First-principles data

With DD-PBE0 on HSE06 geometries, we obtain for a vacancy on the aluminum sublattice in α-Al₂O₃ (space group R3̄c) (charge 0, spin 3/2, about C3 symmetry, nucleus: Al with 6 O at 1.76 to 2.08 Å, 1.94 Å from the atom with the most spin, mean of 3 alike) (remark: the ground state is unsure; the isotropic part lacks core polarization) an isotropic ²⁷Al hyperfine coupling a of -5.42 MHz and an axial ²⁷Al hyperfine coupling b (A∥ = a + 2b) of 0.48 MHz.
With PBEsol on HSE06 geometries, we obtain for a vacancy–hydrogen defect pair (V_{Al}–Hᵢ) in w-AlN (charge +1, spin 3/2, about Cs symmetry, nucleus: Al with 4 N at 1.87 to 1.88 Å, 1.88 Å from the atom with the most spin, mean of 2 alike, the lower in isotropic coupling's size of 2 such) (remark: a state with opposed spins is lower; the ground state is unsure; the isotropic part lacks core polarization) an isotropic ²⁷Al hyperfine coupling a of -8.19 MHz and an axial ²⁷Al hyperfine coupling b (A∥ = a + 2b) of 0.36 MHz.